* a-InGaZnO4, O atom (bonded to 2 Ga and 1 Zn; 1.91 Å from the defect) at interstitial H (charge +1; as a hydroxyl; nearest metals In at 2.6 Å, Ga at 2.7 Å, Zn at 2.7 Å, Zn at 2.8 Å and Ga at 3.0 Å): LAK on r2SCAN geometries (remark: such values missed their lab check; a learned potential made the glass) ¹⁷O quadrupolar coupling constant C_Q 4.15 MHz